DFT results

- reaction HI* → H* + I* on Rh(111) precovered with 1.9 (EtCp) per nm², surface cell area 1.57 nm²: harmonic transition-state theory on rev-vdW-DF2 (remark: this method missed its lab check on clean surfaces' barriers; the saddle is mainly another motion than the bond's breaking) log10 of the forward rate constant in s⁻¹ (200 °C) 12.0, log10 of the forward rate constant in s⁻¹ (300 °C) 12.1, log10 of the forward rate constant in s⁻¹ (400 °C) 12.2, log10 of the backward rate constant in s⁻¹ (300 °C, per site at unit coverages) -5.3
- cleavage of adsorbed NH<sub>3</sub> to adsorbed NH<sub>2</sub> plus adsorbed H on Mo(110) precovered to 1.1 PhMe per nm², surface cell area 1.75 nm²: harmonic transition-state theory on r2SCAN+rVV10//rev-vdW-DF2 (remark: the same calculation in rev-vdW-DF2 missed its lab check on clean surfaces' barriers) log10 of the forward rate constant in s⁻¹ (200 °C) 6.6, log10 of the forward rate constant in s⁻¹ (300 °C) 7.6, log10 of the forward rate constant in s⁻¹ (400 °C) 8.2, log10 of the backward rate constant in s⁻¹ (300 °C, per site at unit coverages) -1.4